First-principles data

According to r2SCAN, the Mn_Zn defect (site 3 of 3) in MgZnO2 (space group P3m1) (11.1% Mn substitution) (remark: doubtful) has a calculated largest spacing between adjacent energy levels near the Fermi level of 0.773 eV. In the lab, Mg0.5Zn0.5O (alloy) shows a band gap of 4.5 eV (film, metastable solid solution).
At the PBE level, the V_Ge[0] defect (site 2 of 2) in Ge5SiN8 (space group I-4) (28-site supercell) shows a calculated largest spacing between adjacent energy levels near the Fermi level of 1.300 eV and a calculated energy gap between occupied and unoccupied states of 0.153 eV.
According to LAK, MgBi2TiS6 (space group R3) has a calculated largest spacing between adjacent energy levels near the Fermi level of 1.218 eV and a calculated energy gap between occupied and unoccupied states of 1.218 eV.
At the PBE0@PBE level, SrCaAsI (space group Pmm2) shows a calculated largest spacing between adjacent energy levels near the Fermi level of 2.075 eV and a calculated energy gap between occupied and unoccupied states of 2.075 eV.
According to LDA, cadmium telluride (CdTe) (space group I-4m2) (at a (001) biaxial strain of +0.75%) has a calculated largest spacing between adjacent energy levels near the Fermi level of 0.479 eV and a calculated energy gap between occupied and unoccupied states of 0.479 eV. Experimentally, unstrained CdTe (phase not stated) has a band gap of 1.44 eV (298 K, one of two polymorphs).
At the HSE06@PBE level, Ge3Si3N8 (space group P-6) shows a calculated largest spacing between adjacent energy levels near the Fermi level of 4.744 eV and a calculated energy gap between occupied and unoccupied states of 4.744 eV.
According to PBEsol, the V_Te[0] defect in CdZnSeTe (space group P3m1) (36-site supercell) has a calculated largest spacing between adjacent energy levels near the Fermi level of 1.027 eV and a calculated energy gap between occupied and unoccupied states of 1.027 eV.
At the HSE03 level, cubic perovskite strontium titanate shows a calculated largest spacing between adjacent energy levels near the Fermi level of 3.175 eV and a calculated energy gap between occupied and unoccupied states of 3.175 eV. In the lab, SrTiO3 (Pm-3m) shows a band gap of 3.1 eV (perovskite, indirect).
According to r2SCAN, β-silicon nitride has a calculated largest spacing between adjacent energy levels near the Fermi level of 4.973 eV and a calculated energy gap between occupied and unoccupied states of 4.973 eV. Measurements on Si3N4 (amorphous) find a band gap of 5.0 eV (stoichiometric).
At the PBE level, the V_Se[0] defect in a sheet of gallium selenide (GaSe) (64-site supercell) shows a calculated largest spacing between adjacent energy levels near the Fermi level of 1.067 eV and a calculated energy gap between occupied and unoccupied states of 1.067 eV.
According to HSE06@PBE, a neutral As-on-Sb antisite (site 2 of 2) in Al3As2Sb (space group P3m1) (36-atom cell) has a calculated largest spacing between adjacent energy levels near the Fermi level of 1.081 eV and a calculated energy gap between occupied and unoccupied states of 1.081 eV.
According to PBEsol, a 2D slab of tin monoxide (SnO) has a calculated largest spacing between adjacent energy levels near the Fermi level of 2.455 eV and a calculated energy gap between occupied and unoccupied states of 2.455 eV.
At the B3LYP level, the V_N[0] defect (site 2 of 4) in Ge2SiN4 (space group Cc) (28-site supercell) (remark: doubtful: the k-mesh, or the interpolation on it, may be too coarse) shows a calculated largest spacing between adjacent energy levels near the Fermi level of 1.402 eV, a calculated energy gap between occupied and unoccupied states of 0.000 eV, a net spin magnetisation per cell of 0.499 μB and a maximum spin magnetic moment on a single atom of 0.129 μB.
At the PBE level, the V_Br[0] defect (next to 1 Sb) in Cs3BiSbBr9 (space group P3m1) (28-site supercell) shows a calculated largest spacing between adjacent energy levels near the Fermi level of 1.191 eV and a calculated energy gap between occupied and unoccupied states of 0.533 eV.
According to vdW-DF2, the H_i[0] defect in hafnium germanate (HfGeO4) (space group Cmmm) (24-site supercell) has a calculated largest spacing between adjacent energy levels near the Fermi level of 1.532 eV and a calculated energy gap between occupied and unoccupied states of 0.000 eV.
According to r2SCAN, the Li_i[0] defect in cuprite (cuprous oxide) (24-site supercell) has a calculated largest spacing between adjacent energy levels near the Fermi level of 0.551 eV and a calculated energy gap between occupied and unoccupied states of 0.000 eV. In the lab, undoped Cu2O (Pn-3m) shows a band gap of 2.0 eV (0 K).
According to PBE+D2, Si2GeN4 (space group P21/m) has a calculated largest spacing between adjacent energy levels near the Fermi level of 3.514 eV and a calculated energy gap between occupied and unoccupied states of 3.514 eV.
According to B3LYP, P substituting for O (site 1 of 3) in KLaTi2O6 (space group Amm2) (8.33% P) has a calculated largest spacing between adjacent energy levels near the Fermi level of 0.424 eV and a calculated energy gap between occupied and unoccupied states of 0.000 eV.
According to HSE06@PBE, a neutral Si-on-Ge antisite (site 2 of 4) in GeSi2 (space group P3m1) (36-atom cell) has a calculated largest spacing between adjacent energy levels near the Fermi level of 1.060 eV and a calculated energy gap between occupied and unoccupied states of 1.060 eV.
According to SCAN, the V_Ga[0] defect (site 2 of 5) in InGa5N6 (space group P3m1) (36-site supercell) has a calculated largest spacing between adjacent energy levels near the Fermi level of 1.395 eV and a calculated energy gap between occupied and unoccupied states of 0.000 eV.
According to PBE, a neutral O vacancy (site 3 of 5) in SiO2 (space group C2) (24-atom cell) has a calculated largest spacing between adjacent energy levels near the Fermi level of 4.734 eV and a calculated energy gap between occupied and unoccupied states of 4.734 eV. Experimentally, undoped SiO2 (α-quartz, P3121) has a band gap of 8.9 eV.
According to WC, CuMnO2 (space group P-1) has a calculated largest spacing between adjacent energy levels near the Fermi level of 0.405 eV and a calculated energy gap between occupied and unoccupied states of 0.405 eV.
At the PBE0@PBE level, MgZn5O6 (space group P31m) shows a calculated largest spacing between adjacent energy levels near the Fermi level of 3.605 eV and a calculated energy gap between occupied and unoccupied states of 3.605 eV.
According to PBEsol, P substituting for Se in a sheet of ZrSe2 (7.14% P) has a calculated largest spacing between adjacent energy levels near the Fermi level of 0.220 eV and a calculated energy gap between occupied and unoccupied states of 0.000 eV.